{"formula": "La2Al3SiH2", "sg": "Imm2", "xc": "r2SCAN, for its lowest face", "surface energy [J/m²]": 0.84, "WF [eV]": 3.86}
{"formula": "CsRbO", "sg": "F-43m", "xc": "r2SCAN, for its lowest face", "surface energy [J/m²]": 0.17}